Simulation summary

Q: What does HSE06 on r2SCAN geometries give for a Ga atom (bonded to 4 O; 3.33 Å from the defect) at interstitial H (charge -1; as H on metal; nearest metals Zn at 1.6 Å, Ga at 1.7 Å, Zn at 3.0 Å, Zn at 3.2 Å and Ga at 3.3 Å) in InGaZnO4 with an amorphous structure (remark: such values missed their lab check; a learned potential made the glass; usually not the lowest form at this charge)?
A: The ⁷¹Ga quadrupolar coupling constant C_Q is 16.4 MHz.